compound, space group, case, theory, result
(1 0 0)-oriented Sc1 Si1 Zr1 surface, "P4/nmm, #129", 4.0 Å thin film, DFT-PBEsol, surface energy 1.6 J/m2
antiperovskite Y3SnC, -, "cadmium substitutional on tin, site fraction 1/8", DFT-PBEsol, substitution energy 1.2 eV